First-principles data

1. HfVN2 (P4/mmm): SevenNet-0 (machine-learned potential) bulk modulus 287 GPa
2. Sc4AlN5 (R-3m): SevenNet-l3i5+D3(BJ) (machine-learned potential) bulk modulus 212 GPa
3. ordered Cd0.75Hg0.25Se0.75Te0.25 (P3m1): GGA-PBEsol bulk modulus 49 GPa
4. RuBi2FeO6 (R3): PET-OMat-S (machine-learned potential) bulk modulus 104 GPa
5. SrHCl (P63/mmc): PET-OMAD-S (machine-learned potential) bulk modulus 41 GPa
6. ScTaFe2 (Fm-3m): r²SCAN bulk modulus 193 GPa
7. AuAg (P-6m2): DFT-LDA bulk modulus 159 GPa
8. PbSiGe2 (P3m1): MACE-MPA-0 (machine-learned potential) bulk modulus 53 GPa